Formula, System, Functional, Remark, Result
pristine Ru(0001), "reaction MoO2Cl2 → MoOCl2* + O* at a full inhibitor layer of butanethiol (bound by BuSH → C4H9S* + ½ H2; 5.7 per nm²), surface cell area 1.57 nm², p = 10 Pa", transition-state theory on r2SCAN+rVV10, "not checked against measurements; from a constrained structure, not a true saddle; the inhibitors move aside, over an unknown barrier; the product can fall back, so it assumes a further step that takes 1 s; the top may be a constrained point on the way into the layer; with estimated vibrations", "log10 of the net rate per site in s⁻¹ at 250 °C, ignoring competing reactions -11.5; log10 of the net rate per site in s⁻¹ at 400 °C, ignoring competing reactions -9.0; log10 of the net rate per site in s⁻¹ at 550 °C, ignoring competing reactions -8.2"
OH-terminated amorphous SiO2 (4.1 OH nm⁻²), "reaction [C4H6O2]H* + RuO4 → [C4H6O2]ORuO2(OH)* at a full inhibitor layer of butanoic acid (bound by nPrCOOH + OH* → C4H7O2* + H2O; 3.4 per nm²), less one molecule per cell,, surface cell area 1.45 nm², p = 10 Pa", transition-state theory on HSE06-D3(BJ)//r2SCAN+rVV10, not checked against measurements; its electronic state is in doubt; one patch of a glass that a learned potential made; the slab has a lower form; with estimated vibrations, "log10 of the net rate per site in s⁻¹ at 150 °C, ignoring competing reactions -5.8; log10 of the net rate per site in s⁻¹ at 250 °C, ignoring competing reactions -4.6; log10 of the net rate per site in s⁻¹ at 350 °C, ignoring competing reactions -3.7"
OH-terminated amorphous HfO2 (6.7 OH nm⁻²), "reaction O-H* + AlMe3 → O-AlMe2* + CH4 (AlMe3 = trimethylaluminium), surface cell area 1.19 nm², p = 10 Pa", transition-state theory on optB88-vdW//r2SCAN+rVV10, r2SCAN+rVV10 missed its lab check on sticking probabilities; one patch of a glass that a learned potential made, "log10 of the net rate per site in s⁻¹ at 150 °C, ignoring competing reactions 4.5; log10 of the net rate per site in s⁻¹ at 250 °C, ignoring competing reactions 4.4; log10 of the net rate per site in s⁻¹ at 350 °C, ignoring competing reactions 4.4; log10 of the net rate per site in s⁻¹ at 450 °C, ignoring competing reactions 4.4"
"amorphous Si3N4, surface groups: 4.3 NH2/nm² + 4.3 NH/nm²", "reaction N-H* + MoO2Cl2 → N-MoO2Cl* + HCl at a full inhibitor layer of pivalic acid (bound by tBuCOOH + NH2* → C5H9O2* + NH3; 3.4 per nm²), less one molecule per cell,, surface cell area 1.16 nm², p = 10 Pa", transition-state theory on HSE06-D3(BJ)//r2SCAN+rVV10, not checked against measurements; its edge-sharing tetrahedra may be unusually reactive; one patch of a glass that a learned potential made; the slab has a lower form; with estimated vibrations, "log10 of the net rate per site in s⁻¹ at 250 °C, ignoring competing reactions -4.2; log10 of the net rate per site in s⁻¹ at 400 °C, ignoring competing reactions -3.7; log10 of the net rate per site in s⁻¹ at 550 °C, ignoring competing reactions -3.3"
pristine Cu(111), "reaction HfCp(NMe2)3 → C11H22HfN3* + H* (by C-H scission; HfCp(NMe2)3 = (cyclopentadienyl)tris(dimethylamido)hafnium) at a full inhibitor layer of benzenethiol (bound by PhSH → C6H5S* + ½ H2; 5.4 per nm²), surface cell area 1.48 nm², p = 10 Pa", transition-state theory on rev-vdW-DF2//r2SCAN+rVV10, "not checked against measurements; a surface atom is drawn up, over an unknown barrier; from a constrained structure, not a true saddle; its electronic state is in doubt; the final products' energy is unknown; with estimated vibrations", "log10 of the net rate per site in s⁻¹ at 150 °C, ignoring competing reactions -36.9; log10 of the net rate per site in s⁻¹ at 250 °C, ignoring competing reactions -30.4; log10 of the net rate per site in s⁻¹ at 350 °C, ignoring competing reactions -25.9"
2×1-reconstructed Si(100) with both atoms of each dimer terminated by one H apiece, "reaction Hf(MeCp)2Me(OMe) → Hf(MeCp)2(OMe)* + Me* (opening one of the surface's Si-Si bonds; Hf(MeCp)2Me(OMe) = methoxo(methyl)bis(methylcyclopentadienyl)hafnium), surface cell area 1.18 nm², p = 10 Pa", transition-state theory on rev-vdW-DF2//r2SCAN+rVV10, "this method missed its lab check on sticking probabilities; from a constrained structure, not a true saddle; the product can fall back, so it assumes a further step that takes 1 s; with estimated vibrations", "log10 of the net rate per site in s⁻¹ at 150 °C, ignoring competing reactions -10.8; log10 of the net rate per site in s⁻¹ at 250 °C, ignoring competing reactions -9.6; log10 of the net rate per site in s⁻¹ at 350 °C, ignoring competing reactions -10.3; log10 of the net rate per site in s⁻¹ at 450 °C, ignoring competing reactions -10.9"
TiN(100) (clean surface), "reaction Ru(EtCp)2 → C14H17Ru* + H* (by C-H scission, on the surface's metal atoms; Ru(EtCp)2 = bis(ethylcyclopentadienyl)ruthenium) at a full inhibitor layer of ethanol (bound by EtOH → C2H5O* + ½ H2; 6.7 per nm²), surface cell area 1.78 nm², p = 10 Pa", transition-state theory on optB88-vdW//r2SCAN+rVV10, not checked against measurements; assumes that the H is carried off; no saddle was found; other bonds change too; the products lie above the transition state; with estimated vibrations, "log10 of the net rate per site in s⁻¹ at 150 °C, ignoring competing reactions -21.3; log10 of the net rate per site in s⁻¹ at 250 °C, ignoring competing reactions -17.4; log10 of the net rate per site in s⁻¹ at 350 °C, ignoring competing reactions -14.7"
pristine Mo(110), "reaction [C2H3N3]* + Mo(CO)6 → [C2H3N3]Mo(CO)5* + CO at a full inhibitor layer of 1,2,4-triazole (bound by triazole → C2H3N3*; 2.6 per nm²), surface cell area 1.54 nm², p = 10 Pa", transition-state theory on r2SCAN+rVV10, "not checked against measurements; from a constrained structure, not a true saddle; with estimated vibrations", "log10 of the net rate per site in s⁻¹ at 150 °C, ignoring competing reactions -5.3; log10 of the net rate per site in s⁻¹ at 250 °C, ignoring competing reactions -4.7; log10 of the net rate per site in s⁻¹ at 350 °C, ignoring competing reactions -4.3"
OH-terminated amorphous Al2O3 (7.2 OH nm⁻²), "reaction [C2H3O2]* + MoF6 → F* + [C2H3O2]MoF5* at a full inhibitor layer of acetic acid (bound by AcOH + OH* → C2H3O2* + H2O; 5.4 per nm²), surface cell area 1.11 nm², p = 10 Pa", transition-state theory on optB88-vdW//r2SCAN+rVV10, "not checked against measurements; from a constrained structure, not a true saddle; one patch of a glass that a learned potential made; other bonds change too; the constraint may raise the top; the product can fall back, so it assumes a further step that takes 1 s; the reference layer relaxed to a lower form; the slab has a lower form; with estimated vibrations", "log10 of the net rate per site in s⁻¹ at 250 °C, ignoring competing reactions -26.3; log10 of the net rate per site in s⁻¹ at 400 °C, ignoring competing reactions -23.6; log10 of the net rate per site in s⁻¹ at 550 °C, ignoring competing reactions -21.9"
pristine W(110), "reaction MoCp2H2 → MoH(C5H5)2* + H* (MoCp2H2 = bis(cyclopentadienyl)dihydridomolybdenum) at a full inhibitor layer of butanethiol (bound by BuSH → C4H9* + S* + ½ H2; 2.7 per nm²), surface cell area 1.48 nm², p = 10 Pa", transition-state theory on r2SCAN+rVV10, "not checked against measurements; a spectator ligand has slipped on or left its metal; an unconfirmed saddle; assumes that the H is carried off; the inhibitors move aside, over an unknown barrier; the top may be a constrained point on the way into the layer; with estimated vibrations", "log10 of the net rate per site in s⁻¹ at 150 °C, ignoring competing reactions -1.5; log10 of the net rate per site in s⁻¹ at 250 °C, ignoring competing reactions -1.4; log10 of the net rate per site in s⁻¹ at 350 °C, ignoring competing reactions -1.3"